We ran r²SCAN on rhombohedral ZrSeTe [#160] (remark: doubtful: the gap is so narrow that the bands may be crossed or inverted) and found that its computed smallest direct gap is 0.816 eV. We ran GGA-PBE on Cs3CoBr5 [I4/mcm] (+2% biaxial strain in the (001) plane, other dimensions held) and found that its mean nearest-neighbour distance is 3.001 angstrom, its minimum first-shell coordination distance d_min of Co is 2.405 angstrom and its longest Co–X distance (X = first-shell neighbor) is 2.405 angstrom. When calcite-type zinc carbonate (under 10 GPa pressure) is calculated with GGA-PBEsol, the lowest Γ-point phonon frequency excluding acoustic modes (imaginary reported as negative) is 145.4 1/cm, the mean high-frequency relative permittivity is 3.536, the directionally averaged long-wavelength refractive index is 1.881 and the refractive index difference ne − no is -0.259. Experimentally, ZnCO3 (R-3c) at ambient pressure has a refractive index of 1.7. Experimentally, ZnCO3 (smithsonite, R-3c) at ambient pressure has a size of the birefringence of 0.225 (at 589 nm, uniaxial negative). When orthorhombic ordered Mg0.5Zn0.5Sn2O5 [#38] is calculated with HSE03, the computed electronic band gap is 2.6 eV. We ran GFN1-xTB (tight binding) on Ge5Si3 [Pmm2] (-1.5% uniaxial strain along [100]) and found that its computed electronic band gap is 0.2 eV. When BaSrRu2O6 [P4/mmm] is calculated with SevenNet-l3i5 (machine-learned potential), the bulk modulus is 161 GPa. When rhombohedral ferric oxide [#167] (biaxially strained by -4.5% in the (0001) plane, cell otherwise fixed) is calculated with GGA-PBEsol, the D(E) averaged from about 0.2 eV below to about 0.2 eV above EF is 0.699 states/eV per atom, the spin polarisation near the Fermi level is -99.33 %, the maximum local spin moment is 0.919 Bohr magnetons and the mean in-plane stress σ∥ (positive = tensile) is -34.93 GPa. Experiment gives unstrained Fe2O3 (α, R-3c) an ordered moment of 4.9 μB (for Fe, 4.2 K). When rhombohedral NbCuO3 [#167] is calculated with MACE-MPA-0+D3(BJ) (machine-learned potential), the formation energy from the elements is -1.9 eV per atom.